Within r2SCAN+rVV10, the etch step (*Si)(*SiH)2Si• + XeF2(g) → (*Si)(*SiH)2SiF + XeF(g) (the dangling bond taking F from XeF2) on hydrogen-terminated silicon (110) with one Si-H bond per top-layer atom (cell area 1.25 nm²) is found to have a vibrational zero-point correction to ΔE‡ with respect to the pre-reaction adsorption complex of -0.03 eV, a ΔZPE (separated reactants → TS) of -0.02 eV and a change in zero-point energy upon adsorption, before reaction of 0 eV. Within r2SCAN+rVV10, the reaction O-H* + FeCp2 → O-Fe(C5H5)* + CpH (first ligand exchange) on hydroxylated α-Al2O3(0001) with 15.3 bridging OH/nm² (1.37 nm² supercell) (remark: its electronic state is in doubt) is found to have a ΔE_ZPE of the intrinsic activation barrier (adsorbed state → TS) of -0.23 eV and a ZPE(TS) − ZPE(separated reactants) of -0.21 eV. The reaction O-H* + O-Ta(NMe2)4* → (O)2Ta(NMe2)3* + HNMe2 (later ligand exchange; following O-H* + Ta(NMe2)5 → O-Ta(NMe2)4* + HNMe2; the grafted Ta is bonded to one O of the surface) on hydroxylated hexagonal La2O3(0001), with 10.0 OH per nm² (1.20 nm² cell) was studied in r2SCAN+rVV10, where its ZPE correction to the barrier equals 0.00 eV and its zero-point vibrational energy (ZPVE) correction to the reaction energy for forming the separated products equals 0.08 eV. The reaction O-Cu(dmap)* + N2H4 → O-Cu(NHNH2)* + Hdmap (co-reactant's ligand exchange; following O-H* + Cu(dmap)2 → O-Cu(dmap)* + Hdmap; the grafted Cu is bonded to one O and one OH of the surface; dmap = 1-dimethylamino-2-propoxo) on α-cristobalite SiO2(101) with 4.9 single silanols per nm² (1.63 nm² cell) was studied in r2SCAN+rVV10 (remark: the reference surface relaxed to a lower form), where its ΔE_ZPE of the intrinsic activation barrier (adsorbed state → TS) equals -0.12 eV, its ZPE(TS) − ZPE(separated reactants) equals -0.08 eV, its change in zero-point energy on adsorption, before reaction equals 0.04 eV and its ZPE correction to the reaction energy, separated reactants → separated products equals -0.01 eV. The etch step (*Ge)2(*GeF)GeF + NH3(g) → (*Ge)2(*GeF)Ge(NH2) + HF(g) (NH3 replacing F) on Ge(100)-(2×1), with one F on each dimer atom (1.28 nm² cell) was studied in r2SCAN+rVV10, where its vibrational zero-point correction to ΔE‡ with respect to the pre-reaction adsorption complex equals -0.12 eV, its ΔZPE (separated reactants → TS) equals 0.01 eV, its change in zero-point energy upon adsorption, before reaction equals 0.13 eV and its ZPE correction to the reaction energy (separated reactants → separated products) equals -0.05 eV. Within r2SCAN+rVV10, the reaction PCl2* → PCl* + Cl* (decomposition of an adsorbed fragment; the group's Cl moves to a surface Si atom that is two bonds from its site, and its P atom bonds to a surface Si atom that is bonded to its site) at the two atoms of one dimer (Si-PCl2 and Si-Cl) on otherwise clean Si0.5Ge0.5(001)-2×1, strained to the lattice of Si (−2.0%) (2.36 nm² cell) (remark: its electronic state is in doubt; one random arrangement of the alloy) is found to have a zero-point vibrational energy correction to Ea, relative to an intermediate of -0.03 eV. Within r2SCAN+rVV10, the etch step (*N)3Si(NH2) + HF(g) → (*N)2SiF(NH2) + *NH (HF breaking the Si-N back bond) on β-Si3N4(10-10) with a mixed termination of 4.5 NH2 nm⁻² and 4.5 NH nm⁻² (cell area 1.32 nm²) is found to have a vibrational zero-point correction to ΔE‡ with respect to the pre-reaction adsorption complex of 0.00 eV, a ΔZPE (separated reactants → TS) of 0.05 eV, a change in zero-point energy upon adsorption, before reaction of 0.06 eV and a ZPE correction to the reaction energy (separated reactants → product) of 0.11 eV. Within r2SCAN+rVV10, the reaction O-H* + GeBr4 → O-GeBr3* + HBr (first ligand exchange) on hydroxylated HfO2(-111) of the monoclinic phase, with 2.3 terminal and 2.3 bridging OH groups per nm² (cell area 1.31 nm²) (remark: other bonds change too) is found to have a zero-point correction to the activation barrier (from an intermediate) of -0.11 eV, a ΔZPE (separated reactants → transition state) of 0.02 eV, a ZPE contribution to the adsorption energy of the intact reactant of 0.02 eV and a ZPE correction to the reaction energy from separated reactants to separated products of -0.12 eV. The etch step *In + *OH + HF(g) + NH3(g) → *In-F + H2O(g) + NH3(g) (HF turning OH into H2O, with NH3 as the proton's relay) on bixbyite In2O3(111), hydroxylated, bridging OH at 3.4 per nm² (cell area 1.78 nm²) was studied in r2SCAN+rVV10 (remark: the saddle covers only a later part of the step), where its vibrational zero-point correction to ΔE‡ with respect to the pre-reaction adsorption complex equals -0.04 eV and its ΔZPE (separated reactants → TS) equals 0.14 eV.